Calculations on an In atom (neighbours O at 2.02, 2.12, 2.14, 2.17 and 2.26 Å; nearest metal Zn at 3.02 Å) in a-InGaZnO (In:Ga:Zn = 1:1:4) (melt-quench model no. 2, without defects) with r2SCAN ΔSCF (remark: not checked against measurements; a learned potential made the glass) yield an In 3d core-level shift (CLS) from the mean In binding energy in the pristine film of -0.21 eV.

With scalar-relativistic Hartree-Fock, we obtain for an isolated Be⁰–Cl⁰ atom pair (lowest electronic state found, relative to the separated-atom limit) (remark: not checked against measurements) a pair interaction energy at an interatomic distance of 0.7 Å of 85.64 eV, a pair interaction energy at an interatomic distance of 0.8 Å of 57.62 eV, a pair interaction energy at an interatomic distance of 0.9 Å of 37.77 eV, a pair interaction energy at an interatomic distance of 1 Å of 23.34 eV, a pair interaction energy at an interatomic distance of 1.1 Å of 13.28 eV and a pair interaction energy at an interatomic distance of 1.2 Å of 6.556 eV.

With ωB97M(2) with measured sublimation enthalpies and rev-vdW-DF2's formation energy of the solid, we obtain for the reaction Ru(Me-amd)2(CO)2(g) + 6 AlH3(N(CH3)3)(g) → RuAl6(s) + 6 N(CH3)3(g) + 2 CH3CHNCH3(g) + CH3NCH2(g) + 2 CO(g) + 7 H2(g) + NH3(g) (Me-amd: N,N'-dimethylacetamidinate) (remark: the same calculation in ωB97M-V missed its lab check) a ΔH_rxn(298 K) of 0.65 eV.

Calculations on the point defect Mg_B in c-BN (q = -1) with DFT (r2SCAN) yield a Mg–N interatomic distance (4 closest N neighbours) of 1.82 angstrom and a Mg–N bond-stretching force constant (4 nearest N neighbours) of 20.2 eV/Å².